Calculated properties

PBEsol on rescaled r2SCAN geometries gives cleavage through a sheet of Cr on Ir sites in the (111) plane of Ir (space group Fm-3m) (3.91 Cr per nm² or 1 per 4 primitive cells of the plane, neutral cell, cut between atomic planes 2.22 Å apart) (remark: not checked against measurements) a rigid ΔW_sep per Cr atom (doped minus pure crystal) of 0.54 eV, an ideal cleavage strength (rigid separation, estimated at the opening where the r2SCAN stress peaks) of 45.6 GPa and a peak traction change Δσ_max/σ_max,0 relative to the pure crystal (estimated at the r²SCAN peak opening) of 2.0 %.